First-principles data

PBEsol ΔSCF on r2SCAN+rVV10 geometries predicts that a surface Zr atom (bonded to 6 O, and to N of the adsorbate; 1.0 Å below the adsorbate-free surface's top heavy atom; one of 3 alike) beside the adsorbed product of the step Hf(NEtMe)4 → Hf(NEtMe)3* + NEtMe* on clean (-111)-oriented monoclinic ZrO2 surface (coverage 0.75 per nm²) (remark: its lab check passed, but had no case like this; its calibration, in a metal, may not carry over; the product may have lower forms; less sure for a transition metal in a compound) has a core-level Zr 3d5/2 binding energy (from the vacuum level of the adsorbate-free surface, calibrated to one measured line) of 186.33 eV.